| Crystal | Case | Theory | Remark | Result |
|---|---|---|---|---|
| atomic F adsorbed on Rh(111) precovered with 11.9 O per nm² | 1.01 nm² cell | rev-vdW-DF2 | - | nearest surface Rh distance from adsorbate F 1.93 Å |
| bare Cu(111) surface versus a methylated amorphous SiO2 surface used to model SiOCH, with 2.8 Si-CH3 and 1.4 OH per nm² | initial uptake of bis(ethylcyclopentadienyl)ruthenium after the inhibitor bis(dimethylamino)dimethylsilane (100 Pa; a layer with a one-molecule gap in each cell wherever it stays, which leaves SiOCH with none), under 10 Pa of precursor | transition-state theory on rev-vdW-DF2//r2SCAN+rVV10 (no better than guessing on published processes) | this method missed its lab check on sticking probabilities; first steps on ideal surfaces, not a film's selectivity; one patch of a glass that a learned potential made; the limits are for a further step that takes 1 s or no time; the slab may have a lower form; this approach missed its lab check on selectivity; uptake on Cu(111) may be too high; uptake on SiOCH may be too high | minimum log10 ratio of the uptake rate on Cu(111) to that on SiOCH at 150 °C 12.1; minimum log10 ratio of the uptake rate on Cu(111) to that on SiOCH at 250 °C 11.2; minimum log10 ratio of the uptake rate on Cu(111) to that on SiOCH at 350 °C 8.9; upper end of the range of log10(rate on Cu(111) / rate on SiOCH) for uptake at 150 °C 17.2; upper end of the range of log10(rate on Cu(111) / rate on SiOCH) for uptake at 250 °C 13.0; upper end of the range of log10(rate on Cu(111) / rate on SiOCH) for uptake at 350 °C 10.4 |